Computed values

PBEsol on r²SCAN+rVV10 geometries predicts that rutile TiO2 with 3 Ta for Ti and 1 Li for Ti in 16 formula units (lowest arrangement found, stress-free, space group Cm, the ideal rutile cell's axes a ≤ b) (remark: not checked against measurements; the rutile cell can't hold a distortion that may lower it) has a mean Z*_aa(Li) of 1.29 e, a mean Born effective charge Z*_bb of Li of 1.29 e, a ⟨Z*_cc⟩ of Li of 1.36 e, a mean Z*_aa(O) of -3.00 e, a mean Born effective charge Z*_bb of O of -3.00 e and a ⟨Z*_cc⟩ of O of -3.56 e.